DFT results

monazite LaPO4, (011) face by r2SCAN => surface energy γ 0.6 J/m2
Li2W2O7 (P-1, #2) by r2SCAN => electronic contribution to the dielectric constant from r2SCAN 3.48
Ca5In2As6 (Pbam, #55) by r2SCAN => calculated E_gap 0.6 eV
Pt7Ge (I-42m, #121) by r2SCAN => mean atomic volume 15 Å^3/atom